| formula | space group | method | result |
|---|---|---|---|
| V4Mn5Ru | P4/mmm | r²SCAN | nearest neighbours (V–Mn) 2.58 Å; nearest neighbours (Mn–Ru) 2.60 Å |
| Ba6Er2Ga4O15 | #13 | r²SCAN | nearest neighbours (Ga–O) 1.80 Å; nearest neighbours (Er–O) 2.19 Å; nearest neighbours (Ba–O) 2.51 Å |